C10H8F3NO3S [P21] | HSE06 | calculated E_gap 5.33 eV
SrGeS3 [C2/m] | HSE06 | calculated E_gap 2.98 eV
Rb3DyTm2O6 [C2/m] | HSE06 (remark: 4f levels left out) | calculated E_gap 5.12 eV
CoNiRh [Imm2] | HSE06 | calculated E_gap 0.00 eV